{"compound": "amorphous InGaZnO₄ with a surface OH density of 6.9 nm⁻²", "system": "surface Zn atom (bonded to 4 O; 1.0 Å below the adsorbate-free surface's top heavy atom; one of 2 alike) beside intact adsorbed SiF4, surface coverage 0.86 nm⁻²", "method": "PBEsol ΔSCF on r2SCAN+rVV10 geometries", "remark": "its lab check passed, but had no case like this; one small patch, and a learned potential made the glass; the surface is metastable, as it has a lower form; its calibration, in a metal, may not carry over; a bond of the surface opens", "binding energy Eb of the zinc 2p3/2 level with respect to the vacuum level of the surface without adsorbates (calibrated to one measured line) [eV]": 1026.23}
{"compound": "hydroxylated wurtzite ZnO(0001) surface with 5.6 OH per nm² in bridge sites", "system": "surface Zn atom (bonded to 4 O; 1.2 Å below the adsorbate-free surface's top heavy atom; one of 3 alike) beside the adsorbed product of the step O-H* + GaEt3 → O-GaEt2* + C2H6, surface coverage 0.92 nm⁻²", "method": "PBEsol ΔSCF on r2SCAN+rVV10 geometries", "remark": "its lab check passed, but had no case like this; the slab has an unscreened polarization field; the slab's own field lowers the top's lines by roughly 0.2 eV against the substrate's; its calibration, in a metal, may not carry over; the product may have lower forms", "binding energy Eb of the zinc 2p3/2 level with respect to the vacuum level of the surface without adsorbates (calibrated to one measured line) [eV]": 1024.57}